Sr3Al2TiO8 [P-3m1] by r2SCAN meta-GGA => formation energy from the elements -3.26 eV atom⁻¹